DFT results

compound & symmetry & system & functional & result & expt. \\
\hline
titanium niobium nitride (Ti$_2$Nb$_3$N$_5$) & C2/m, monoclinic & under uniaxial strain of -1% in the [100] direction & PBEsol & volume 10.0 Å³ per atom & - \\
hcp indium metal & - & hcp (A3) input geometry & PET-OMat-S (machine-learned potential) & energy relative to the bcc structure -7.19 meV/atom & - \\
rock-salt scandium(III) nitride & Fm$\bar{3}$m, cubic & - & AM05 & Poisson's ratio (Hill average) 0.190; longitudinal speed of sound in a polycrystal 9.936 km/s; transverse speed of sound in a polycrystal 6.145 km/s; elastic Debye temperature 902.2 K & Debye temperature = 721 K \\
ordered Hf$_{0.5}$Ti$_{0.5}$S$_2$ & I$\bar{4}$m2, tetragonal & +1.5% (100) biaxial strain & LAK & volume 23.3 Å³ per atom & - \\
lithium aluminum niobium oxide (LiAlNb$_2$O$_6$) & Pmm2, orthorhombic & - & r²SCAN & energy of formation -2.62 eV per atom & - \\
Ge$_2$SnTiO$_6$ & Pmm2, orthorhombic & - & PBE & volume 13.9 Å³ per atom & - \\
ordered Hf$_{0.5}$Ti$_{0.5}$N & P4/mmm, tetragonal & - & PBEsol & density of states within about 0.2 eV of the Fermi level 0.394 states/eV per atom; mean Fermi velocity 7.622 10⁵ m/s; shear modulus (Hill average) 179.5 GPa; Young's modulus (Hill average) 445.2 GPa; elastic constant C11 518.2 GPa; elastic constant C12 213.6 GPa & - \\
cadmium silver germanide (CdAg$_2$Ge) & Fm$\bar{3}$m, cubic & - & PBE & lowest optical phonon at the zone centre (negative if imaginary) 72.56 cm⁻¹ & - \\
α-quartz silicon(IV) oxide & P3$_2$21, trigonal & -1.2% (0001) biaxial strain & HSE06@PBE & calculated band gap 7.74 eV & unstrained SiO2 (quartz, P3121): band gap = 9.0 eV (approximate) \\
TiSiC2 & P3m1 & on the lattice of HfSiC2 & r2SCAN0 & calculated band gap 2.54 eV & - \\
wurtzite aluminum monophosphide & - & - & PBE+D4 & elastic constant C13 43.44 GPa; elastic constant C33 179.3 GPa; elastic constant C44 38.51 GPa; Poisson's ratio (Hill average) 0.272; Vickers hardness (empirical estimate) 7.128 GPa; longitudinal speed of sound in a polycrystal 7.964 km/s & AlP (zincblende, F-43m): Vickers hardness = 9.4 GPa \\
ordered Hf$_{0.25}$Zr$_{0.75}$O$_2$ & C222, orthorhombic & +1.5% (100) biaxial strain & MACE-MPA-0 (machine-learned potential) & volume 15.0 Å³ per atom & - \\